Calculated properties

Hf4BN2 (Cmcm), neutral H interstitial, 42-atom cell, from the pure elements; PBEsol; formation energy: -0.8 eV
Sc₃Se (#62), neutral Sc self-interstitial, calculated in a cell of 32 atoms; LDA; mean density of states in a window of roughly ±0.4 eV centred on EF: 1.089 states/eV per atom
Fe₂Si (diiron silicide) (#123), Os incorporated on the Fe sublattice (next to 12 Fe and 2 Si), 1 out of 16; r2SCAN (remark: doubtful: it relaxed to a cell whose proportions differ from the given one's by over 8%); mean density of states in a window of roughly ±0.4 eV centred on EF: 0.608 states/eV per atom; spin polarisation in the vicinity of the Fermi level: -12.16 %; total spin moment ms of the cell: 20.86 μB; maximum site-projected spin moment: 2.869 μB
Pd8AuIn2 (C2/m), (001) surface, 18.1 Å film; r2SCAN; computed electronic band gap: 0.0 eV
stannite Cu2MnSnSe4 (I-42m), Sb substituting for Sn, 1 in 4; r2SCAN; unit-cell edge length a: 5.773 Å; c-axis lattice parameter: 11.43 Å; mean distance between the dopant and its 4 nearest neighbours: 2.686 Å; lattice volume change on a per-atom basis: 0.469 %
BaSr2Pd (Cmcm); PBEsol; mean density of states in a window of roughly ±0.2 eV centred on EF: 0.570 states/eV per atom; Hill-averaged shear modulus GH: 9.98 GPa; VRH Young's modulus: 25.29 GPa; Hill-averaged Poisson ratio: 0.267; longitudinal wave speed cL in a polycrystal: 2.648 km/s; transverse acoustic velocity vT in polycrystalline form: 1.494 km/s
WNi₂ (#71); r2SCAN+rVV10; mean density of states in a window of roughly ±0.4 eV centred on EF: 0.567 states/eV per atom
FeGa₃ (iron trigallide) (#136), Pt incorporated on the Ga sublattice (3-fold site), x_Pt = 8.33%; r2SCAN; total spin moment ms of the cell: 4.999 μB; maximum site-projected spin moment: 1.582 μB
Cd3ZnS3Te (P1); evGW0@r2SCAN; computed largest energy gap near the Fermi level: 1.510 eV; computed HOMO-LUMO energy gap ΔEHL: 1.510 eV
Zr₂NbAu (#123), (110) facet, film thickness 7.3 Å; MACE-MPA-0 (machine-learned potential); γ_surf: 1.5 J m-2
Ti₂Co (#139), (001) facet, film thickness 9.5 Å; PBEsol; γ_surf: 2.3 J m-2
ScCu₂Al₃ (#191); PBEsol; mean density of states in a window of roughly ±0.4 eV centred on EF: 0.309 states/eV per atom
C1b NiMnSb, neutral vacant Ni site, calculated in a cell of 24 atoms; PBEsol; average outward movement of the atoms coordinating the defect site: -0.058 Å; max. displacement of host atoms: 0.069 Å
NbW4Mo (Amm2), (110) surface, 7.8 Å film; v2-sregTM; mean density of states in a window of roughly ±0.2 eV centred on EF: 0.810 states/eV per atom
ScAgCuIn (#216); AM05; mean density of states in a window of roughly ±0.2 eV centred on EF: 0.383 states/eV per atom; ⟨vF⟩: 5.953 10⁵ m/s
Nb₄ZnSnC₂ (#187), neutral Zn-on-Sn antisite defect, calculated in a cell of 32 atoms; r2SCAN; mean density of states in a window of roughly ±0.4 eV centred on EF: 0.440 states/eV per atom
MgZr (#129); LDA; mean density of states in a window of roughly ±0.2 eV centred on EF: 0.725 states/eV per atom; ⟨vF⟩: 3.599 10⁵ m/s
Ga₃AlAs₂Sb₂ (#6), In incorporated on the Ga sublattice (site 3 of 3), 1 out of 12; r2SCAN; substitution energy: 0.4 eV
Ag₂HgGeSTe₃ (#8); HSE06; unit-cell edge length a: 9.028 Å; lattice parameter b: 8.775 Å; c-axis lattice parameter: 7.506 Å; theoretical density: 6.203 g/cm³; mean nearest-neighbour distance: 2.511 Å; average Ge nearest-neighbor distance: 2.191 Å
Y₃Rh₂In (#123), (110) facet, film thickness 9.5 Å; rev-vdW-DF2; WF: 3.7 eV
VPt3 (Pm-3m), Ta substituting for Pt, 1 in 24; HSE06; mean density of states in a window of roughly ±0.4 eV centred on EF: 0.362 states/eV per atom; spin polarisation in the vicinity of the Fermi level: 27.74 %; total spin moment ms of the cell: 14.5 μB; maximum site-projected spin moment: 1.930 μB
stannite-type Cu₂HgGeS₄, Si incorporated on the Cu sublattice, 1 out of 8; HSE06 (remark: doubtful); substitution energy: 3.5 eV
RbCaCl₃ (rubidium calcium trichloride) (#127), (100) facet, film thickness 11.1 Å; HSE12; computed electronic band gap: 6.5 eV
W₃CoB₃ (#63), neutral B self-interstitial, calculated in a cell of 42 atoms; PBEsol; mean density of states in a window of roughly ±0.4 eV centred on EF: 0.388 states/eV per atom
VMnIr₂ (#123), Rh incorporated on the Ir sublattice, 1 out of 16; PBEsol (remark: doubtful); mean density of states in a window of roughly ±0.4 eV centred on EF: 0.842 states/eV per atom; spin polarisation in the vicinity of the Fermi level: -25.24 %; total spin moment ms of the cell: 12.35 μB; maximum site-projected spin moment: 2.129 μB
6R-tantalum(IV) selenide (#160), La incorporated on the Ta sublattice (site 1 of 2), 1 out of 8; LDA; substitution energy: 0.2 eV
CaLa₂Pd₃ (#123), Y incorporated on the La sublattice, 1 out of 8; LDA (remark: doubtful: it includes the strain energy of another functional's geometry); substitution energy: -0.4 eV
Mn5Si3-type Zr₅Si₃, Ag incorporated on the Zr sublattice (8-fold site), 1 out of 20; PBEsol; mean density of states in a window of roughly ±0.4 eV centred on EF: 0.564 states/eV per atom
RbBrF (#139); r2SCAN; C44: 4.06 GPa; Hill-averaged Poisson ratio: 0.328; longitudinal wave speed cL in a polycrystal: 3.000 km/s; transverse acoustic velocity vT in polycrystalline form: 1.518 km/s; Debye characteristic temperature from elastic data: 169.4 K
tetragonal perovskite potassium metaniobate, Eu incorporated on the K sublattice, x_Eu = 25%; optPBE-vdW; computed largest energy gap near the Fermi level: 1.744 eV; computed HOMO-LUMO energy gap ΔEHL: 0.000 eV
YbMgSn (#157), neutral Yb-on-Mg antisite defect, calculated in a cell of 27 atoms; r2SCAN; computed HOMO-LUMO energy gap ΔEHL: 0.000 eV
Hf5NbN6 (P-6m2), neutral H interstitial, 48-atom cell, from the pure elements; PBEsol; formation energy: 0.4 eV